DFT results

In2SeTe (space group P6_3mc) by rev-vdW-DF2 → ΔE_f -0.37 eV per atom
LaLuO3 (space group P21/m) by GGA-PBE → ΔE_f -3.51 eV per atom
MgSSeSn (space group R3m) by vdW-DF2 (remark: doubtful: it includes the strain energy of another functional's geometry) → ΔE_f -0.89 eV per atom
C40 niobium disilicide by r2SCAN meta-GGA → ΔE_f -0.53 eV per atom; vs experiment: formation enthalpy -138.1 kJ/mol, or -0.4771 eV/atom (hexagonal, 298 K)
w-aluminum nitride by SevenNet-0+D3(BJ) (machine-learned potential) → ΔE_f -1.54 eV per atom; vs experiment: formation enthalpy -318.6 kJ/mol (hexagonal)
Ge2Sb4SeTe7 (space group Cm), two-dimensional crystal, 1-layer by rVV10 → ΔE_f -0.07 eV per atom
GeSi2 (space group C2/m) by GGA-PBE → ΔE_f 0.02 eV per atom
N2ScY (space group C2/m) by RPBE (remark: doubtful: it includes the strain energy of another functional's geometry) → ΔE_f -1.79 eV per atom
As2P2Zn4Zr (space group P4/mmm) by GGA-PBE (remark: doubtful: it includes the strain energy of another functional's geometry) → ΔE_f -0.24 eV per atom
CdMgO6Sn2 (space group R3) by GGA-PBE (remark: doubtful: it includes the strain energy of another functional's geometry) → ΔE_f -1.55 eV per atom
AlIn3N10Sc6 (space group Pm) by GGA-PBEsol → ΔE_f -1.29 eV per atom
Al5InN6 (space group Cm) by GGA-PBEsol → ΔE_f -1.22 eV per atom